When MgCdZnO3 [P3m1] (+1% biaxial strain in the (11-20) plane) is calculated with HSE06@PBE, the calculated band gap Eg is 2.61 eV.
We ran DFT-LDA on HfSnO4 [Pmn21] (at 20 GPa) and found that its calculated band gap Eg is 2.93 eV.